At the DFT-r2SCAN level, Hg3As2O6 in P312 shows a theoretical energy band gap of 0.0 eV.
At the DFT-r2SCAN level, Nb2GeB2 in P-6m2 shows a theoretical energy band gap of 0.0 eV.
At the GW (G0W0 from r²SCAN) level, SrLiAs in Pnma shows a theoretical energy band gap of 2.1 eV.
At the r²SCAN+rVV10 level, AuKBr4 in I4/mcm shows a theoretical energy band gap of 1.1 eV.
According to r²SCAN+rVV10, SrKP in P-62m has a theoretical energy band gap of 1.2 eV.
At the DFT-HSE06 level, Tl3RbBr4 in Pm-3m shows a theoretical energy band gap of 2.8 eV.
At the DFT-HSE06 level, scandium oxychloride in P4/nmm shows a theoretical energy band gap of 5.7 eV.
At the DFT-HSE06 level, PdKRbP2 in Cmcm shows a theoretical energy band gap of 1.7 eV.
According to DFT-r2SCAN, FeCaLiAs2 in Cmc21 has a theoretical energy band gap of 0.4 eV.
At the DFT-HSE06 level, MoLuN3 in Pna21 shows a theoretical energy band gap of 2.0 eV.
According to GW (G0W0 from r²SCAN), Li3BO3 in P63/m (start: r²SCAN) has a theoretical energy band gap of 7.6 eV.
According to DFT-HSE06, In2NaCl3 in Cmmm has a theoretical energy band gap of 1.1 eV.